When the C_i defect in monoclinic HfO2 (net spin moment: 1 μB for charge +3, 0 μB for charge +2, metastable defect configuration for charge +3) is calculated with DD-r2SCAN (remark: one charge is never the lowest (negative U); such values missed their lab check), the emission width at 0 K (electron capture at charge +3) is 0.65 eV.